Computed values

Compound & Symmetry & Case & Method & WF [eV] & expt. \\
\hline
(1 0 0)-oriented Al$_{11}$Cr$_4$ surface & P$\bar{1}$ & top layer half a plane of Al, then Al and 2 Al & r2SCAN & 4.28 & - \\
Mo3S3I & R-3 & (10-11) surface, ending in S over I & r2SCAN & 5.08 & - \\
SrGa3(BO3)4 & R32 & (11-20) surface, ending in O over 2 O and Ga & r2SCAN & 6.16 & - \\
PdIn & Pm-3m & (110) surface, ending in PdIn over PdIn & r2SCAN & 4.55 & - \\
(0 0 1)-oriented AuCuCaSi$_2$ surface & I$\bar{4}$m2 & top layer half a plane of Ca, then Si & r2SCAN & 2.99 & - \\
(1 0 2)-oriented InPdMg$_2$ surface & P4/mmm & top layer Mg, then PdIn & r2SCAN & 4.00 & - \\
(10$\bar{1}$2)-oriented Zr$_4$SiC$_3$ surface & P6$_3$/mmc & top layer half a plane of Zr, then C, Si, half a plane of Zr, ZrC, half a plane of Zr, Zr, 2 C, C, Si, Zr, half a plane of Zr and ZrC & r2SCAN & 3.40 & - \\
(1 0 0)-oriented B11 CuTi surface & - & top layer half a plane of CuTi, then CuTi & r2SCAN & 3.46 & - \\
(0 0 1)-oriented Zr$_8$O$_3$N surface & C2/m & top layer 2 O, then 2 Zr & r2SCAN & 3.96 & - \\
(0 0 1)-oriented Fe$_9$Ca$_4$O$_{17}$ surface & C2 & top layer 3 O, then Fe & r2SCAN & 5.56 & - \\
(0 0 1)-oriented CuEuOSe surface & P4/nmm & top layer Eu, then 2 O & r2SCAN & 2.58 & - \\
(0 0 1)-oriented ordered W$_{0.75}$Mo$_{0.25}$ surface & P4/mmm & top layer 2 W, then WMo & r2SCAN & 4.07 & - \\
(2 1 0)-oriented NiScP surface & Pnma & top layer P, then Sc & r2SCAN & 3.77 & - \\
(0 0 1)-oriented AuMn surface & P4/mmm & top layer Au, then Mn & r2SCAN & 4.76 & - \\
(0001)-oriented CrB$_2$ surface & P6$_3$/mmc & top layer 2 B, then Cr & r2SCAN & 6.41 & CrB2 (P6/mmm): work function = 3.2 eV (298 K) \\
(10$\bar{1}$1)-oriented TiLaGe$_3$ surface & P6$_3$/mmc & top layer half a plane of Ge, then Ge & r2SCAN & 4.20 & - \\
(0 1 0)-oriented LiO$_8$ surface & P2/m & top layer half a plane of O, then 2 O and LiO$_2$ & r2SCAN+rVV10 & 5.57 & - \\
(0 0 1)-oriented In$_2$Ir surface & Fddd & top layer half a plane of In, then In & r2SCAN & 4.10 & - \\
(1 1 0)-oriented TlLa$_3$C surface & Pm$\bar{3}$m & top layer half a plane of La, then LaTlC & r2SCAN & 2.11 & - \\
ZrFeP & Pnma & (101) surface, ending in ZrP over Zr & r2SCAN & 3.41 & - \\
Sr4Ca3Mg & P4/mmm & (001) surface, ending in Ca over Sr, Ca, Sr and Ca & r2SCAN & 2.74 & - \\
HoZrSb & I4/mmm & (103) surface, ending in Zr over Sb & r2SCAN+rVV10 & 3.66 & - \\
(0 1 0)-oriented PtBi$_3$O$_7$ surface & C222$_1$ & top layer half a plane of O, then 2 Bi, half a plane of O and 4 O & r2SCAN & 5.80 & - \\
(10$\bar{1}$1)-oriented Al$_2$Pd$_3$Sr surface & P6/mmm & top layer SrPd$_2$, then Al & r2SCAN & 3.08 & - \\
(1 0 0)-oriented Ni$_2$LuO$_4$ surface & Fd$\bar{3}$m & top layer half a plane of Lu, then 2 O & r2SCAN & 5.05 & - \\
(11$\bar{2}$1)-oriented FeMnSi surface & P$\bar{6}$2m & top layer 2 Si, then 2 Mn & r2SCAN & 4.65 & - \\
MgMn3Ru3As4 & P-6m2 & (11-20) surface, ending in As over MnRu & r2SCAN & 4.37 & - \\
(1 0 1)-oriented ZrHf$_4$C$_4$ surface & I4/m & top layer Hf, then C and Hf & r2SCAN & 3.15 & - \\
(1 0 1)-oriented AlAuNd surface & Pnma & top layer Nd, then NdAu & r2SCAN & 2.84 & - \\
(11$\bar{2}$0)-oriented AgIr$_2$Mg$_3$Y$_3$ surface & P$\bar{6}$2m & top layer half a plane of Mg, then 2 Mg & r2SCAN & 3.36 & - \\
(1 1 0)-oriented A-site-ordered perovskite Ru$_4$Cu$_3$CaO$_{12}$ surface & - & top layer half a plane of O, then 2 O and O & r2SCAN & 5.92 & - \\
(1 1 0)-oriented FeTa$_2$B$_2$ surface & P4/mbm & top layer Ta, then 2 Fe & r2SCAN & 4.44 & - \\